Calculated properties

Within transition-state theory on HSE06-D3(BJ)//r2SCAN+rVV10, the reaction C2F3O2* + H2 → CF3COOH + H* at a full inhibitor layer of CF3COOH (bound by CF3COOH + OH* → C2O2F3* + H2O; 3.6 per nm²) on OH-terminated amorphous Al2O3 (7.2 OH nm⁻²) (1.11 nm² cell, gas at 10 Pa) (remark: r2SCAN+rVV10 missed its lab check on layers' densities and losses; one patch of a glass that a learned potential made; the slab has a lower form) is found to have a Arrhenius activation energy of the reaction from the adsorbed state (250 °C) of 1.97 eV, a log10 of the rate constant of the reaction from the adsorbed state in s⁻¹ (250 °C) of -7.6, a log10 of the reverse rate constant in s⁻¹ (250 °C) of 5.8, a Arrhenius activation energy of desorption of the gaseous product (250 °C) of 0.75 eV, a log10 of the rate constant of desorption of the gaseous product in s⁻¹ (250 °C) of 9.9 and a log10 of the reaction probability per collision (250 °C) of -20.8. Within transition-state theory on optB88-vdW//r2SCAN+rVV10, the reaction O-H* + RuO4 → O-RuO3(OH)* at a full inhibitor layer of CF3COOH (bound by CF3COOH + OH* → C2O2F3* + H2O; 3.4 per nm²), less one molecule per cell, on OH-terminated amorphous SiO2 (4.1 OH nm⁻²) (1.45 nm² cell, gas at 10 Pa) (remark: not checked against measurements; one patch of a glass that a learned potential made; the slab has a lower form; with estimated vibrations) is found to have a Arrhenius activation energy of the reaction from the adsorbed state (250 °C) of 1.09 eV, a log10 of the rate constant of the reaction from the adsorbed state in s⁻¹ (250 °C) of 0.7, a log10 of the reverse rate constant in s⁻¹ (250 °C) of 11.9 and a log10 of the forward rate per site in s⁻¹, ignoring the reverse reaction (250 °C) of -6.5. Within transition-state theory on rev-vdW-DF2//r2SCAN+rVV10, the reaction N-H* + Ru(EtCp)2 → N-Ru(EtCp)* + EtCpH (Ru(EtCp)2 = bis(ethylcyclopentadienyl)ruthenium) at a full inhibitor layer of butanoic acid (bound by nPrCOOH + NH2* → C4H7O2* + NH3; 4.3 per nm²), less one molecule per cell, on amorphous Si3N4 with 4.3 NH2 and 4.3 NH per nm² (1.16 nm² cell, gas at 10 Pa) (remark: not checked against measurements; an unconfirmed saddle; its edge-sharing tetrahedra may be unusually reactive; one patch of a glass that a learned potential made; the slab has a lower form; with estimated vibrations) is found to have a Arrhenius activation energy of the reaction from the adsorbed state (250 °C) of 3.90 eV, a log10 of the rate constant of the reaction from the adsorbed state in s⁻¹ (250 °C) of -24.7, a log10 of the reverse rate constant in s⁻¹ (250 °C) of 2.8 and a log10 of the reaction probability per collision (250 °C) of -37.4. Within transition-state theory on r2SCAN+rVV10, the reaction Mo(PhEt)2 → C16H19Mo* + H* (by C-H scission, on the surface's metal atoms; Mo(PhEt)2 = bis(ethylbenzene)molybdenum) at a full inhibitor layer of aniline (bound by aniline → C6H6N* + ½ H2; 4.5 per nm²) on bare TiN(100) (1.78 nm² cell, gas at 10 Pa) (remark: not checked against measurements; a structure isn't fully relaxed; from a constrained structure, not a true saddle; with estimated vibrations) is found to have a Arrhenius activation energy of the reaction from the adsorbed state (250 °C) of 4.28 eV, a log10 of the prefactor of the reaction from the adsorbed state in s⁻¹ (250 °C) of 12.8, a log10 of the rate constant of the reaction from the adsorbed state in s⁻¹ (250 °C) of -28.4 and a log10 of the reaction probability per collision (250 °C) of -41.3. The reaction [C5H7O2]* + Hf(NMe2)4 → NMe2* + [C5H7O2]Hf(NMe2)3* (Hf(NMe2)4 = tetrakis(dimethylamido)hafnium) at a full inhibitor layer of acetylacetone (enol) (bound by Hacac + OH* → C5H7O2* + H2O; 3.3 per nm²) on OH-terminated amorphous HfO2 (6.7 OH nm⁻²) (1.19 nm² cell, gas at 10 Pa) was studied in transition-state theory on rev-vdW-DF2//r2SCAN+rVV10 (remark: not checked against measurements; from a constrained structure, not a true saddle; one patch of a glass that a learned potential made; with estimated vibrations), where its Arrhenius activation energy of the reaction from the adsorbed state (250 °C) equals 2.22 eV, its log10 of the rate constant of the reaction from the adsorbed state in s⁻¹ (250 °C) equals -12.7 and its log10 of the reaction probability per collision (250 °C) equals -26.8. The reaction Hf(NMe2)4 → C8H23HfN4* + H* (by C-H scission; Hf(NMe2)4 = tetrakis(dimethylamido)hafnium) at a full inhibitor layer of ethanethiol (bound by EtSH → C2H5S* + ½ H2; 6.1 per nm²) on clean W(110) (1.48 nm² cell, gas at 10 Pa) was studied in transition-state theory on r2SCAN+rVV10 (remark: not checked against measurements; the inhibitors move aside, over an unknown barrier; with estimated vibrations), where its Arrhenius activation energy of the reaction from the adsorbed state (250 °C) equals 2.10 eV, its log10 of the prefactor of the reaction from the adsorbed state in s⁻¹ (250 °C) equals 8.5, its log10 of the rate constant of the reaction from the adsorbed state in s⁻¹ (250 °C) equals -11.7 and its log10 of the reaction probability per collision (250 °C) equals -26.6. The reaction HfCpCl3 → C5H4Cl3Hf* + H* (by C-H scission; HfCpCl3 = trichloro(cyclopentadienyl)hafnium) at a full inhibitor layer of bis(dimethylamino)dimethylsilane (bound by SiMe2(NMe2)2 → SiC6H17N2* + ½ H2; 1.9 per nm²) on bare Ru(0001) (1.57 nm² cell, gas at 10 Pa) was studied in transition-state theory on rev-vdW-DF2//r2SCAN+rVV10 (remark: not checked against measurements; the inhibitors move aside, over an unknown barrier; with estimated vibrations), where its Arrhenius activation energy of the reaction from the adsorbed state (250 °C) equals 1.17 eV, its log10 of the rate constant of the reaction from the adsorbed state in s⁻¹ (250 °C) equals 0.8, its log10 of the reverse rate constant in s⁻¹ (250 °C) equals -0.7 and its log10 of the reaction probability per collision (250 °C) equals -13.1. The reaction HfCp(NMe2)3 → C11H22HfN3* + H* (by C-H scission; HfCp(NMe2)3 = (cyclopentadienyl)tris(dimethylamido)hafnium) at a full inhibitor layer of HCOOH (bound by HCOOH → CHO2* + ½ H2; 6.7 per nm²), less one molecule per cell, on clean Cu(111) (1.48 nm² cell, gas at 10 Pa) was studied in transition-state theory on rev-vdW-DF2//r2SCAN+rVV10 (remark: not checked against measurements; with estimated vibrations), where its Arrhenius activation energy of the reaction from the adsorbed state (250 °C) equals 0.32 eV, its log10 of the rate constant of the reaction from the adsorbed state in s⁻¹ (250 °C) equals 10.0, its log10 of the reverse rate constant in s⁻¹ (250 °C) equals 8.0 and its log10 of the reaction probability per collision (250 °C) equals -1.3.